Computed values

Q: What does LAK on r²SCAN geometries give for an O atom (bonded to 1 In, 1 Ga and 1 Zn; 3.99 Å from the defect) at an O vacancy holding one H (charge -1; as H on metal; the missing O was bonded to 2 Ga and 1 Zn; nearest metals In at 2.0 Å, In at 2.1 Å, In at 2.4 Å, Ga at 2.8 Å and Ga at 3.5 Å) in amorphous InGaZnO4 (remark: such values missed their lab check; a learned potential made the glass; it may ionize in a larger cell; metals trap two of the electrons, and in HSE06 such forms are almost never as stable as charge +1)?
A: The quadrupole coupling C_Q of ¹⁷O is 4.49 MHz.